Computed values

HfTa3Si2Ge2 (Pm) by LAK -> density of electronic states g(E) within roughly 0.2 eV on either side of the Fermi level 0.493 states/eV per atom
Mg3Lu4Al (P4/mmm, tetragonal), +2.4% biaxial strain in the (001) plane, other dimensions held by LDA -> density of electronic states g(E) within roughly 0.2 eV on either side of the Fermi level 0.887 states/eV per atom
LaNi2N4 (I41/a, tetragonal) by PBEsol -> minimum optical phonon frequency ω_min at the Γ point (imaginary modes negative) -89.04 1/cm
VPt2S6 (P-3m1, trigonal), at 8 GPa by HSE12s -> computed E_gap 0.00 eV
AuRhO2 (R-3m, rhombohedral) by mBJ -> effective mass of electrons 0.61 m_e
V2MoTe6 (C2/m, monoclinic), +0.75% uniaxial strain along [100] by r²SCAN+D3(BJ) -> density of electronic states g(E) within roughly 0.2 eV on either side of the Fermi level 0.348 states/eV per atom
Ag2Al (Pmmn, orthorhombic), -1.5% biaxial strain in the (001) plane by MS2 -> density of electronic states g(E) within roughly 0.2 eV on either side of the Fermi level 0.311 states/eV per atom
Sr4Cr3O10 (I4/mmm), +0.8% biaxial strain in the (001) plane by PBEsol (remark: not the ground state) -> density of electronic states g(E) within roughly 0.4 eV on either side of the Fermi level 0.478 states/eV per atom, electron spin polarization in an energy window around E_F 87.64 %, maximum spin magnetic moment on a single atom 1.844 Bohr magnetons, E_strain 1.142 meV per atom, half-trace of the in-plane stress tensor (compression negative) 1.580 GPa
CrMoPt2Ni12 (Cmmm, orthorhombic) by MACE-MPA-0 (machine-learned potential) -> atomic volume 12.0 Å³/atom
C6H8O4 (P1), at 4 GPa by LDA -> computed minimum direct band gap 3.118 eV
PtCo2Ni9 (P4/mmm, tetragonal), at 4 GPa by WC -> computed E_gap 0.00 eV
IrPdNi5 (Imm2, orthorhombic) by PBEsol -> density of electronic states g(E) within roughly 0.2 eV on either side of the Fermi level 1.667 states/eV per atom, electron spin polarization in an energy window around E_F -46.60 %, maximum spin magnetic moment on a single atom 0.683 Bohr magnetons